{"compound": "HfO2", "space_group": "Pca21", "system": "Si on Hf's site next to interstitial O, charge 0, C1 symmetry, atom: the defect's O, with 1 O, 1 Si and 1 Hf as neighbours", "method": "DFT (r2SCAN)", "remark": "the structure may be metastable in r2SCAN", "single-atom (Einstein) wavenumber (stiffest axis, with all other atoms held) [cm-1]": 807, "single-atom (Einstein) wavenumber (middle axis, with all other atoms held) [cm-1]": 548, "single-atom (Einstein) wavenumber (softest axis, with all other atoms held) [cm-1]": 277}
{"compound": "α-Al2O3", "system": "nitrogen-carbon pair (N(O)–C(O)), charge +2, C1 symmetry, atom: the defect's C, with 1 N, 1 O and 3 Al as neighbours", "method": "DFT (r2SCAN)", "single-atom (Einstein) wavenumber (stiffest axis, with all other atoms held) [cm-1]": 898, "single-atom (Einstein) wavenumber (middle axis, with all other atoms held) [cm-1]": 666, "single-atom (Einstein) wavenumber (softest axis, with all other atoms held) [cm-1]": 574}
{"compound": "monoclinic ZrO2", "space_group": "P21/c", "system": "Al on Zr's site, charge -1, C1 symmetry, atom: the defect's Al, with 6 O as neighbours", "method": "RPBE at r2SCAN's lattice", "single-atom (Einstein) wavenumber (stiffest axis, with all other atoms held) [cm-1]": 384}